Relaxed structures from a DFT study of a free-standing 1.83 nm thick (110) film of TiAl (P4/mmm); indices of the four-atom cell, 13 atomic layers, both faces Al-terminated

They can include metastable forms, forms that only their symmetry keeps from distorting, and reference structures, such as a clean host or a free molecule. Many lattices were held, and may come from another functional.

A film (7 Al and 6 Ti atoms), relaxed in PBEsol:
13
Lattice="2.8119 0 0 0 4.0631 0 0 0 31.9" pbc="T T F"
Al 0 0 7.678
Ti 1.406 2.032 8.974
Al 0 0 10.385
Ti 1.406 2.032 11.793
Al 0 0 13.174
Ti 1.406 2.032 14.559
Al 0 0 15.95
Ti 1.406 2.032 17.341
Al 0 0 18.726
Ti 1.406 2.032 20.108
Al 0 0 21.515
Ti 1.406 2.032 22.926
Al 0 0 24.222

A film (7 Al and 6 Ti atoms), relaxed in r2SCAN:
13
Lattice="2.8119 0 0 0 4.0631 0 0 0 31.9" pbc="T T F"
Al 0 0 7.606
Ti 1.406 2.032 8.896
Al 0 0 10.325
Ti 1.406 2.032 11.751
Al 0 0 13.144
Ti 1.406 2.032 14.544
Al 0 0 15.95
Ti 1.406 2.032 17.356
Al 0 0 18.756
Ti 1.406 2.032 20.149
Al 0 0 21.575
Ti 1.406 2.032 23.004
Al 0 0 24.294

A film (7 Al and 6 Ti atoms, net moment 1.3 μB), relaxed in r2SCAN:
13
Lattice="2.8119 0 0 0 4.0631 0 0 0 31.9" pbc="T T F"
Al 0 0 7.609
Ti 1.406 2.032 8.902
Al 0 0 10.321
Ti 1.406 2.032 11.744
Al 0 0 13.147
Ti 1.406 2.032 14.543
Al 0 0 15.95
Ti 1.406 2.032 17.357
Al 0 0 18.753
Ti 1.406 2.032 20.156
Al 0 0 21.579
Ti 1.406 2.032 22.998
Al 0 0 24.291
